Task: estimate the harmonic transition-state theory on optB88-vdW//rev-vdW-DF2 result for the reaction Ir(acac)(CO)2* + O* → Ir(acac)(CO)* + CO2* on Ir(211) (acac: acetylacetonate) (remark: the same calculation in rev-vdW-DF2 missed its lab check on barriers; only an estimate, as no saddle converged).
Answer: lg(k<sub>f</sub>/s⁻¹) at 200 °C, site-normalised, unit coverages -7.1, lg(k<sub>f</sub>/s⁻¹) at 300 °C, site-normalised, unit coverages -3.7, lg(k<sub>f</sub>/s⁻¹) at 400 °C, site-normalised, unit coverages -1.3 and log10 of the reverse rate constant in s⁻¹ at 300 °C, per site at unit coverages 3.3

Q: What does r2SCAN + a Boltzmann size-effect model give for Ga (Cmcm) ((110) top surface, current in that plane and perpendicular to [001], single crystal with fully diffuse surfaces) (remark: the lattice has imaginary phonons at 295 K in one or more functionals)?
A: The electrical resistivity as a 5 nm thin film at 295 K is 16.4 μΩ-cm, the electrical resistivity as a 10 nm thin film at 295 K is 13.5 μΩ-cm and the electrical resistivity as a 20 nm thin film at 295 K is 11.9 μΩ-cm.